Computed values

| crystal | space group | system | method | remark | result |
|---|---|---|---|---|---|
| rs-GaN with 12.5 cation% Be and 12.5 cation% Si | - | 0 GPa, Ga₃₆Be₆Si₆N₄₈ quasirandom supercell, single configuration | HSE06 on r2SCAN+rVV10 geometries | this method missed its lab check | calculated VBM–CBM gap (counting any defect levels) 2.6 eV |
| reaction Al(C2H5)3* → Al(C2H5)2* + C2H5* on Al-terminated γ-TiAl(110) precovered with 7.3 Br per nm² | - | 1.37 nm² of surface per periodic cell | harmonic transition-state theory on rev-vdW-DF2 | this method missed its lab check on clean surfaces' barriers; the surface itself rearranges; the layer has a lower arrangement that the search missed; the saddle has no imaginary mode on a rigid slab; may include a further rebuilding of the surface; the saddle is mainly another motion than the bond's breaking; may be too fast, as any rise to the separated fragments isn't counted | log10 k_f(200 °C) in s⁻¹ 8.2; log10 k_f(300 °C) in s⁻¹ 8.9; log10 k_f(400 °C) in s⁻¹ 9.5 |
| aminated (001) surface of monoclinic HfO₂ with 3.8 bridging NH₂ and 3.8 bridging OH groups per nm² | - | S atom (bonded to 2 H, and to Hf of the surface; donating an H bond to O) of intact adsorbed H2S, θ = 0.95 nm⁻² | HSE06 ΔSCF on r2SCAN+rVV10 geometries | its lab check passed, but had no case like this; the surface is metastable, as it has a lower form | S 2p3/2 binding energy (referenced to the vacuum level of the adsorbate-free surface, calibrated to one measured line) 168.51 eV |
| h-BN | P63/mmc | Al on B's site next to Si on B's site, at the measured lattice, charge 0, spin 1/2, about C1 symmetry, nucleus: N with 3 B at 1.44 to 1.45 Å, 3.12 Å from the atom with the most spin | DFT-HSE06 | - | ¹⁴N principal hyperfine coupling constant (smallest in magnitude) 9.11 MHz; intermediate-magnitude principal value of the ¹⁴N hyperfine tensor 9.16 MHz; largest-magnitude principal component of the nitrogen-14 hyperfine interaction 16.4 MHz; core spin-polarisation contribution to the ¹⁴N Fermi contact term -2.04 MHz |